Computed values

formula, system, functional, remark, rise of the departing fragment at a time of 14.75 fs [Å], rise of the departing fragment at a time of 27.58 fs [Å], rise of the departing fragment at a time of 46.87 fs [Å], rise of the departing fragment at a time of 65.16 fs [Å], rise of the departing fragment at a time of 87.57 fs [Å], rise of the departing fragment at a time of 116.18 fs [Å]
bare a-HfO2 modified by 2:1 F-for-O replacement (7.5/nm²), "recoil ejection of HfF from the surface, centre-of-mass kick of 15.19 eV on HfF along the outward normal, anchored by 1 Hf-O and 5 Hf-F bonds, Hf 2.21 Å under the highest atom, 1.19 nm² cell, 0 K, one trajectory, fragment defined as the kicked atoms plus attached ligands, excluding any that came off", r2SCAN molecular dynamics, "may be off, as the trajectory didn't conserve energy well; a learned potential made the glass", 0.56, 1.00, 1.57, 2.02, 2.51, 3.02